Computed values

[HSE06] orthorhombic iron diboride (FeB2) (space group No. 62), +1% biaxial strain parallel to (010): calculated smallest direct gap = 1.430 eV
[HSEsol] tetragonal KBa4Bi3O (space group No. 140), fixed KBa4Sb3O cell: calculated smallest direct gap = 1.449 eV
[PBE0@PBE] Hg2ZnTe3 (space group C2), -1% biaxial strain in the (100) plane: calculated smallest direct gap = 1.693 eV
[PBEsol] orthorhombic CaTiO3 (space group Pnma), +2% biaxial strain in the (001) plane, other dimensions held: calculated smallest direct gap = 2.326 eV; vs expt.: unstrained CaTiO3 (orthorhombic perovskite, Pnma): smallest direct gap 3.5 eV (Gamma-Gamma, approximate)
[PBE0] MgZn2SSe2 (space group P3m1), on the lattice of CdZn2SSe2: calculated smallest direct gap = 3.286 eV
[PBEsol] monoclinic Ga3Al3As2Sb4 (space group No. 8), -2.4% biaxial strain parallel to (100): calculated smallest direct gap = 0.165 eV
[PBEsol] glaserite-type K3NaCr2O8, +1% axial strain in the [0001] direction: calculated smallest direct gap = 2.949 eV
[PBE0@PBE] trigonal ordered Mg0.5Cd0.5S (space group No. 156): calculated smallest direct gap = 3.571 eV
[PBE] trigonal Ga5AlAs6 (space group No. 156), -1.6% axial strain in the [1-100] direction: calculated smallest direct gap = 0.299 eV
[HSE06@PBE] indium(III) phosphide (InP): calculated smallest direct gap = 1.248 eV; vs expt.: band gap 1.3 eV (p-type)
[B3LYP] tetragonal ordered In0.5Ga0.5As (space group No. 115), fixed InGaSb2 cell (remark: doubtful: the run may have ended in a false, metastable or unconverged electronic or spin state): calculated smallest direct gap = 0.435 eV; vs expt.: In0.5Ga0.5As (alloy, F-43m): band gap 0.72 eV (polycrystal, 300 K, direct, n = 5e16 to 2.5e18 cm-3, photoconductivity)
[r2SCAN] tetragonal BaTiO3 (space group P4mm), +0.5% biaxial strain in the (100) plane: calculated smallest direct gap = 2.718 eV; vs expt.: unstrained BaTiO3 (P4mm): smallest direct gap 3.05 eV (298 K, optical absorption)
[HSE06@PBE] orthorhombic Ba3HfZr2O9 (space group No. 65): calculated smallest direct gap = 5.363 eV
[HSE06@PBE] trigonal BaAlSiH (space group No. 156): calculated smallest direct gap = 1.743 eV
[PBEsol] orthorhombic Ag3InS2 (space group No. 72): calculated smallest direct gap = 0.506 eV
[vdW-DF-cx] ZrSnSSe3 (space group P3m1), -1% biaxial strain in the (0001) plane: calculated smallest direct gap = 0.772 eV